First-principles data

According to r²SCAN, the (110) face of trirutile magnesium tantalate (outermost layer 2 O, subsurface O) has an outer atoms move out from slab middle (O) of -0.01 Å. At the r2SCAN+U level, the (010) face of MnMgGe2O6 [C2/c, monoclinic] (outermost layer MgO2, subsurface MnGe2O2, from the bulk band edges) shows an ionization energy of 5.67 eV. At the r2SCAN+rVV10 with HSE06 band edges level, V_Sb in MgCaSrSbAs [Cmc2_1, orthorhombic] shows a unpaired electrons (charge +2) of 1, a unpaired electrons (charge +1) of 0.00 and a unpaired electrons (charge 0) of 1. According to HSE, the (010) face of GaInS3 [Cmc2_1, orthorhombic] (outermost layer S, subsurface S and Ga, from the bulk band edges) has an ionization energy of 7.34 eV. At the HSE level, a nearest-neighbor H_i–F_O pair in zircon (ZrSiO4) shows a transition level above valence band (+2/0) of 3.96 eV, a transition level below conduction band (+2/0) of 2.49 eV, a transition level above valence band (0/-1) of 6.00 eV, a transition level below conduction band (0/-1) of 0.45 eV, a transition level above valence band (-1/-2) of 6.19 eV and a transition level below conduction band (-1/-2) of 0.27 eV. According to r2SCAN+rVV10 with HSE06 band edges, V_Sr in CaSrSe2 [P4/nmm, tetragonal] has a transition level above valence band (-1/-2) of 1.00 eV and a transition level below conduction band (-1/-2) of 2.00 eV. According to r²SCAN, the (001) face of Sc6GeS4 [Cmcm, orthorhombic] (outermost layer a half layer of S, subsurface Sc) has a work function of 3.86 eV. At the r2SCAN with HSE06 band edges level, In on Si's site in hexagonal diamond Si [P63/mmc] (in the growth that favours it most) shows a formation energy with Fermi level at valence band top (charge 0) of 1.56 eV and a formation energy with Fermi level at valence band top (charge -1) of 1.60 eV. According to r2SCAN with HSE06 band edges, V_Ca in ScAgCaS3 [P2_1/m, monoclinic] (in the growth limit that most favours this defect) (remark: further charges may be stable) has a formation energy with Fermi level at valence band top (charge +2) of 0.95 eV, a formation energy with Fermi level at valence band top (charge +1) of 1.50 eV, a formation energy with Fermi level at valence band top (charge 0) of 1.11 eV and a formation energy with Fermi level at valence band top (charge -2) of 1.44 eV. At the HSE level, the (101) face of Ta2La2SrN6 [I4/mmm, tetragonal] (outermost layer TaN, subsurface N, from the bulk band edges) shows an ionization energy of 3.83 eV. At the r2SCAN with HSE06 band edges level, V_F in theta-aluminum fluoride (8j, frac. coords. 0.12 0.12 0.09) shows a transition level above valence band (+1/0) of 7.55 eV, a transition level below conduction band (+1/0) of 2.47 eV, a transition level above valence band (0/-1) of 7.71 eV and a transition level below conduction band (0/-1) of 2.31 eV. According to r2SCAN with HSE06 band edges, V_Rh in IrRhTi2As2 [Pm, monoclinic] (1a site (0.19, 0, 0.56), most favorable growth conditions for the defect) has a formation energy with Fermi level in mid gap of 1.58 eV.